First-principles data

cubic SrTcO3 / r2SCAN / shear modulus 95.9 GPa / Young's modulus 246 GPa / Poisson coefficient 0.28 / ρ_calc 6.24 g/cm^3 / incompressibility K 191 GPa / universal anisotropy factor AU 0.25
Rb2PbO2 (P-1, no. 2) / r2SCAN+SOC / spin splitting of the valence band 0.00 meV / spin-splitting coefficient αVB 0.00 eV Å / SOC-induced conduction-band spin splitting 0.00 meV / spin-splitting strength α in the conduction band 0.00 eV Å
Mg4RhIn3 (P4/mmm, no. 123) / r2SCAN / mean Mg Bader volume 7.1 Å³ / mean Rh Bader volume 30.2 Å³ / mean In Bader volume 35.2 Å³
TaRu3 (P63/mmc, no. 194) / r2SCAN / number of 5d electrons per tantalum atom in filled states 3.7 / centroid of the occupied Ta 5d PDOS (EF = 0) -2.92 eV / number of 4d electrons per ruthenium atom in filled states 7.2 / centroid of the occupied Ru 4d PDOS (EF = 0) -2.70 eV
C6H5O2N (P-1) / r2SCAN+rVV10 / number of 2p electrons per carbon atom in filled states 2.7 / DOS-weighted average of E − E_VBM over occupied C 2p states -4.61 eV / number of 1s electrons per hydrogen atom in filled states 0.7 / DOS-weighted average of E − E_VBM over occupied H 1s states -5.58 eV / number of 2p electrons per oxygen atom in filled states 4.7 / DOS-weighted average of E − E_VBM over occupied O 2p states -3.00 eV
Ta4InGeC2 (P-6m2) / r2SCAN / reflectance dip wavelength 480 nm / dip reflectance 45 %
Na4AuTl (Fmmm, no. 69) / r2SCAN / shear modulus 7.6 GPa / Young's modulus 20.4 GPa / Poisson coefficient 0.34 / ρ_calc 5.19 g/cm^3 / incompressibility K 20.4 GPa / universal anisotropy factor AU 4.9
Cs2AgCrCl6 (P-3m1, no. 164) / HSE06 / calculated minimum direct energy gap 3.10 eV
CaC2-type BaO2 / r2SCAN / ΔE(VB1–VB2) 0.00 eV
AgAuI2Cl2 (C2/c, no. 15) / r2SCAN+rVV10 / formation enthalpy -0.36 eV atom⁻¹
LaPuBr5 (P21/m) / r2SCAN+rVV10 / calculated minimum direct energy gap 0.21 eV / calculated band-gap energy (incl. SOC) 0.10 eV
GdPdSb2 (P4/nmm) / r2SCAN / logarithmic volume derivative of the magnetic moment 0.02 / incompressibility K 72.3 GPa
Ba3Mg2 (P-3m1) / r2SCAN / (ρλ)_max (worst transport axis) 29.5 ×10⁻¹⁶ Ω m² / current spin polarisation P 19 %
NiPdTe6 (R-3, no. 148) / r2SCAN+rVV10 / shear modulus 25.1 GPa / Young's modulus 67.3 GPa / Poisson coefficient 0.34 / ρ_calc 7.84 g/cm^3 / incompressibility K 70.3 GPa / universal anisotropy factor AU 0.60
HfI3 (P63/mcm, no. 193) / r2SCAN+rVV10 / bulk modulus 16 GPa
Ba4MgZn3 (P4/mmm, no. 123) / r2SCAN / average net Bader charge per Ba atom 1.00 e / average net Bader charge per Mg atom -0.68 e / average net Bader charge per Zn atom -1.10 e